r²SCAN gives cubic aluminium arsenide (F-43m, No. 216) (isotropic in-plane tensile strain, (111) orientation, out-of-plane lattice spacing optimized) an in-plane normal stress in the [1-10] direction at the highest stress (tensile positive, compressive negative) of 14.6 GPa, a tension-positive in-plane direct stress at right angles to [1-10] at the highest stress reached of 14.6 GPa, a smallest aluminum–arsenic separation at maximum stress between atoms that were neighbours at zero strain of 2.44 Å and a largest separation of initially neighbouring aluminum and arsenic atoms at the highest stress reached of 2.85 Å.
r²SCAN gives the I–vacancy complex in cubic molybdenum (Im-3m, No. 229) (vacancies in thermal equilibrium, HI and H2 partial pressures of 1 bar each, neglecting compound formation) (remark: not checked against measurements) a log₁₀ solubility of I (I/host atomic ratio) at 100 °C of -55.2, a log₁₀ solubility of I (I/host atomic ratio) at 400 °C of -33.0 and a log₁₀ solubility of I (I/host atomic ratio) at 800 °C of -22.6.
PBEsol ΔSCF on r²SCAN geometries predicts that Al on Mg's site next to a vacancy of Mg in MgO (Fm-3m) (charge -1, atom: O with 5 Mg at 1.98 to 2.05 Å, 2.2 Å from the defect) (remark: such values missed their lab check) has a ΔE_B(O 1s) relative to the perfect crystal of -1.09 eV.
HSE predicts that a Zn substitutional on Ga paired with the F interstitial in gallium(III) nitride (charge -1, spin 1/2, about Cs symmetry, nucleus: Zn with 3 N at 1.95 to 2.02 Å and 1 F at 1.96 Å, part of the defect, 2.91 Å from the atom with the most spin) (remark: the isotropic part lacks core polarization) has a ⁶⁷Zn A-tensor principal value closest to zero of -2.46 MHz, a middle ⁶⁷Zn A-tensor principal value (ordered by magnitude) of -3.06 MHz and a largest-magnitude principal value of the ⁶⁷Zn hyperfine tensor of -3.64 MHz.
rev-vdW-DF2 predicts that Cu(vtms) adsorbed on Al/Cu-terminated η2-CuAl(001) (axes b < c < a) (vtms: vinyltrimethylsilane, SiC5H12) (remark: this method missed its lab check) has a reaction energy to form it from solid copper and gaseous CH4, SiH4 and H2 of 2.15 eV.
optB86b-vdW on r²SCAN geometries predicts that a Ge substitutional on Si in cubic ruthenium monosilicide (Pm-3m, No. 221) (remark: not checked against measurements) has a solution energy of Ge relative to bulk Ge and bulk Si of 0.82 eV.
harmonic transition-state theory on optB88-vdW//rev-vdW-DF2 gives the reaction Ni(tmeda)Cl2* → Ni(CH3N(CH2)CH2CH2N(CH3)CH3)Cl2* + H* on Al/Ni-terminated NiAl(110) precovered with 11.0 H per nm² (1.64 nm² cell, tmeda: tetramethylethylenediamine) (remark: the same calculation in rev-vdW-DF2 missed its lab check on clean surfaces' barriers; may be too fast, as any rise to the separated fragments isn't counted) a log10 of the forward rate constant in s⁻¹ at 200 °C of -4.6, a log10 of the forward rate constant in s⁻¹ at 300 °C of -1.7 and a log10 of the forward rate constant in s⁻¹ at 400 °C of 0.4.
PBEsol on r²SCAN geometries gives Bi migration by the vacancy mechanism in V2AlC (P63/mmc) (on Al's site, paired with a vacancy of Al) (remark: not checked against measurements; activation energies built on it missed their lab check) a migration energy in the (001) plane of 0.89 eV and a peak energy of the highest impurity–vacancy exchange step, measured from the most strongly bound impurity–vacancy pair of 0.48 eV.
rev-vdW-DF2 gives SiH3SiH2 adsorbed on a silicon-terminated NbSi2(10-12) slab precovered with 5.2 iodine atoms per nm² (simulation cell of 1.53 nm² in the surface plane) (remark: the layer rearranges into a higher form than its reference, and a lower one may exist) a total net Bader charge summed over the adsorbate atoms of -0.12 e, an adsorbate-induced work function change of 0.10 eV and a top harmonic vibrational frequency of the adsorbed species of 2167 cm-1.
ωB97X-D3(BJ) gives the gas-phase ligand exchange SiH(N(CH3)2)3 + AlCl3 → SiCl(N(CH3)2)3 + AlHCl2 an entropy of activation at 298 K and 1 bar (singlet pathway, from separated reactants) of -190.8 J/(mol K) and a ZPE contribution to ΔH‡ relative to the separated reactants on the singlet surface of 7.9 kJ/mol.
rev-vdW-DF2//r²SCAN+rVV10 predicts that the reaction F* + H* → HF(g) (recombinative desorption) at an adatom and the nearest rest atom (Si-F and Si-H) on otherwise adsorbate-free Si(111)-2×2 with adatoms (1.54 nm² slab cell) (remark: r2SCAN+rVV10 missed its lab check on barriers) has an activation barrier of 2.53 eV, a ΔE‡_rev (adsorbed products) of 0.23 eV and an overall kinetic barrier for reaction and desorption (largest cumulative climb between any state and a later one) of 2.67 eV.
HSE06 on r²SCAN geometries predicts that an O atom (bonded to 2 Ga at 1.78 to 1.81 Å) in amorphous Ga-Zn oxide (Ga:Zn = 2:1) (defect-free, quenched sample 4) (remark: such values missed their lab check; a learned potential made the glass) has a C_Q(¹⁷O) of -4.91 MHz.